compound  symmetry  functional  remark  total Fermi surface area, summed over both spins [Å⁻²]  ⟨v<sub>F</sub>⟩ [×10⁵ m/s]  N(E<sub>F</sub>) [states/(eV atom)]
monoclinic Sn<sub>4</sub>Ni<sub>3</sub>  C2/m  TASK  not checked against measurements  21.4  7.33  0.358